Computed values

CaCd$_4$Sr (#44) | r²SCAN | mean energy for a set of vacant lattice sites 1.10 eV
sinoite (disilicon dinitride oxide) | HSE | calculated bandgap energy 6.7 eV
Cd$_3$Cs$_2$K$_2$O$_5$ (#2) | HSE | calculated direct band gap 2.60 eV
CaTi(SO4)3 (R3c) | r²SCAN | net spin moment 0.0 Bohr magnetons per atom
(001) As$_4$Cd$_2$Ge surface (#62) | RPBE (remark: on (001), C next to Cd, O to As) | activation barrier E$_a$ for dissociating gaseous CO$_2$ on the surface, calculated with the RPBE functional 2.188 eV | transition-state energy E$_{TS}$ for dissociative adsorption of CO$_2$ with the RPBE functional 2.19 eV
AlFe$_2$Ge (#225) | r²SCAN | shear modulus μ 110 GPa | Young's modulus 253 GPa
Cu$_4$YZn$_8$ (#139), H interstitial | r²SCAN | E$_b$ of one added H atom -0.29 eV | relaxation volume of one H interstitial 2.5 Å3 | change in total magnetic moment of the cell on adding one H atom 0.00 Bohr magnetons
CdMgSe$_2$ (#31) | HSE | calculated direct band gap 2.40 eV | calculated band gap including spin-orbit coupling 2.31 eV
(114) AsPt$_4$Si$_2$Sr$_2$ surface (#119) | RPBE | energy of hydrogen adsorption with the revised Perdew–Burke–Ernzerhof (RPBE) functional -0.22 eV | RPBE E$_{ad}$(CO) -1.018 eV | RPBE-calculated ΔE$_{ads}$(H) − ΔE$_{ads}$(CO) 0.80 eV
(100) Al$_4$Sr surface (#139) | r²SCAN | surface energy σ 0.8 J m⁻²
AlC$_2$Nb$_3$ (#194), isolated P impurity | r²SCAN | dissolution energy of phosphorus -0.06 eV | P solution enthalpy at saturation 1.85 eV | ΔV$_{rel}$(P) -4.7 Å3
(01-12) B$_2$HfO$_6$Sr surface (#148) | r²SCAN | E$_{vac}$ − E$_{VBM}$ 7.5 eV
LTO La$_2$NiO$_4$ | r²SCAN+U | enthalpy of formation -3.0 eV per atom
Ag$_3$FS (#146) | r²SCAN | volume per atom 19 Å³/atom
Al$_4$CdSSb$_4$ (#82) | HSE | calculated direct band gap 1.71 eV | calculated band gap including spin-orbit coupling 1.54 eV
In$_2$MgY$_3$ (#164) | r²SCAN+rVV10 | shear modulus μ 35 GPa | Young's modulus 88 GPa